Calculations on a N–N defect pair (N_O–N_O) in bixbyite indium oxide in Ia3̄ (charge +1, spin 1/2, about C2 symmetry, nucleus: O with 4 In at 2.16 to 2.22 Å, 3.44 Å from the atom with the most spin, mean of 2 alike) with r2SCAN on HSE06 geometries yield a ¹⁷O CQ of 1.36 MHz and a spin density integrated over the atom's Voronoi cell of -0.002 electrons. Calculations on H in an interstitial position in monoclinic zirconia in P2₁/c (charge 0, spin 1/2, about C1 symmetry, nucleus: O with 4 Zr at 2.15 to 2.29 Å, 2.15 Å from the atom with the most spin) with DD-PBE0 on HSE06 geometries (remark: this charge is never the stable one; the sign means little, as η is near 1) yield a ¹⁷O CQ of 0.34 MHz. With r2SCAN on HSE06 geometries, we obtain for an oxygen–hafnium divacancy (V_O–V_Hf) in polar orthorhombic hafnium oxide in Pca2₁ (charge -1, spin 1/2, on the O site with 3 Hf at a mean 2.10 Å, about C1 symmetry, nucleus: O with 3 Hf at 2.08 to 2.71 Å and 1 O at 2.22 Å, with the most spin) (remark: this charge is never the stable one; the electron may be partly the host's own) a ¹⁷O CQ of -10.3 MHz and a spin density integrated over the atom's Voronoi cell of 0.648 electrons. With r2SCAN on HSE06 geometries, we obtain for a vanadium atom occupying a Ga lattice site in monoclinic IGZO in P2/m (Ga and Zn ordered in rows, charge +1, spin 1/2, about Cs symmetry, nucleus: O with 1 Ga at 1.87 Å, 2 Zn at 2.02 Å and 1 V at 2.12 Å, 2.12 Å from the atom with the most spin) a ¹⁷O CQ of -2.49 MHz and a spin density integrated over the atom's Voronoi cell of 0.008 electrons. With r2SCAN on HSE06 geometries, we obtain for a vacancy–N defect pair (V_Al–N_O) in alpha-alumina in R3̄c (charge -1, spin 1/2, about C1 symmetry, nucleus: O with 4 Al at 1.84 to 1.94 Å, 2.42 Å from the atom with the most spin) a ¹⁷O CQ of 1.92 MHz and a spin density integrated over the atom's Voronoi cell of 0.028 electrons. With r2SCAN on HSE06 geometries, we obtain for C in an interstitial position in α-quartz silica in P3₂21 (charge -1, spin 1/2, about C1 symmetry, nucleus: O with 2 Si at 1.61 to 1.63 Å, 2.87 Å from the atom with the most spin, the higher in isotropic coupling's size of 2 such) a ¹⁷O CQ of -4.79 MHz and a spin density integrated over the atom's Voronoi cell of 0.021 electrons. With r2SCAN on HSE06 geometries, we obtain for a La atom occupying a Hf lattice site in monoclinic ordered Hf₀.₅Zr₀.₅O₂ in Pc (polar orthorhombic phase, Hf and Zr in alternate (001) planes, charge +2, spin 3/2, about C1 symmetry, nucleus: O with 2 Hf at 2.14 to 2.19 Å, 1 O at 2.29 Å and 1 Zr at 2.31 Å, with the most spin) (remark: a lower, rearranged state exists; the defect's images may have set the spin's place) a ¹⁷O CQ of -8.06 MHz and a spin density integrated over the atom's Voronoi cell of 0.565 electrons. Calculations on an Al atom occupying a Ge lattice site in rutile germanium dioxide (charge 0, spin 1/2, about Cs symmetry, nucleus: O with 3 Ge at 1.87 to 1.93 Å, 2.65 Å from the atom with the most spin, mean of 2 alike) with r2SCAN on HSE06 geometries yield a ¹⁷O CQ of 7.28 MHz and a spin density integrated over the atom's Voronoi cell of 0.025 electrons. Calculations on a P atom occupying an O lattice site in β-gallium oxide in C2/m (charge +2, spin 1/2, on the O site with 3 Ga at a mean 1.91 Å, about C1 symmetry, nucleus: O with 3 Ga at 1.85 to 1.95 Å, 2.76 Å from the atom with the most spin) with r2SCAN on HSE06 geometries (remark: this charge is never the stable one) yield a ¹⁷O CQ of 4.61 MHz and a spin density integrated over the atom's Voronoi cell of 0.047 electrons.